DFT results

Rh4NiSi2 (space group R-3m, rhombohedral) | HSE06 | volume: 13.1 Å³ per atom